We ran HSE06-D3(BJ)//r²SCAN+rVV10 on the reaction Hf(acac)2* + F* + Hacac(g) → Hf(acac)3* + HF(g) at a top Hf atom (originally bonded to 6 F) on (100) HfF4 (1.52 nm² slab cell) (remark: not checked against measurements; a state may be metastable) and found that its ligand uptake energy (negative = exothermic) is 0.72 eV.
We ran rev-vdW-DF2//r²SCAN+rVV10 on the reaction Al* + F* + HI(g) → AlI* + HF(g) at a top Al atom (originally bonded to 3 O and 3 F) on fluorinated α-Al2O3(0001), θ(F) = 15.3 nm⁻² (1.37 nm² slab cell) (remark: not checked against measurements) and found that its ligand uptake energy (negative = exothermic) is 1.84 eV.
When the reaction Hf(CH3COO)2* + F* + CH3COOH(g) → Hf(CH3COO)3* + HF(g) at a top Hf atom (originally bonded to 6 F) on HfF4(100) (1.52 nm² cell) is calculated with RPBE//r²SCAN+rVV10 (remark: not checked against measurements), the ligand uptake energy (negative = exothermic) is 0.37 eV.
We ran r²SCAN+rVV10 on the reaction Hf(NMe3)* + NMe3(g) → Hf(NMe3)2* at a top Hf atom (originally bonded to 4 O and 3 Cl) on chlorinated (-111)-oriented slab of monoclinic HfO2 with 9.2 × 10¹⁴ chlorine atoms per cm² (1.31 nm² slab cell) (remark: not checked against measurements; a state may be metastable; includes the strain of a crowded layer; may include a rearrangement of the surface) and found that its ligand uptake energy (negative = exothermic) is -0.61 eV.
We ran r²SCAN+rVV10 on the reaction AlCl2* + F* + HCl(g) → AlCl3* + HF(g) at a top Al atom (originally bonded to 5 F) on amorphous AlF3 (1.39 nm² cell) (remark: not checked against measurements; a state may be metastable; one site of one small amorphous model) and found that its ligand uptake energy (negative = exothermic) is 0.91 eV.
When the reaction Zn(C2H5)* + F* + Zn(C2H5)2(g) → Zn(C2H5)2* + ZnF(C2H5)(g) at a top Zn atom (originally bonded to 4 F and 1 O) on fluorinated ZnO(10-10) in the wurtzite structure, 11.9×10¹⁴ F/cm² (1.34 nm² slab cell) is calculated with rev-vdW-DF2//r²SCAN+rVV10 (remark: not checked against measurements; a state may be metastable; the surface is metastable, as it has a lower form), the ligand uptake energy (negative = exothermic) is 0.29 eV.
When the reaction Hf(OCH3)3* + F* + CH3OH(g) → Hf(OCH3)4* + HF(g) at a top Hf atom (originally bonded to already come out onto the surface, 6.3 Å from its site, and has 6 F) on fluorinated (-111)-oriented slab of monoclinic HfO2 with 18.3 × 10¹⁴ fluorine atoms per cm² (rebuilt surface, 1.31 nm² simulation cell) is calculated with HSE06-D3(BJ)//r²SCAN+rVV10 (remark: not checked against measurements; includes a rearrangement of the surface; the surface has many rebuilt forms, and lower ones may exist; the surface is metastable, as it has a lower form), the ligand uptake energy (negative = exothermic) is 0.19 eV.